First-principles data

We ran DFT (r2SCAN) on monoclinic TiNa2O3 (C2/c) and found that its E_f is -2.71 eV atom⁻¹. As measured, TiNa2O3 (phase not stated) has a formation enthalpy of -380 kcal/mol (298 K).

We ran DFT-PBEsol on the (001) surface of FeZn2 (Cmcm) (8.4 Å film) and found that its surface formation energy is 1.46 J/m².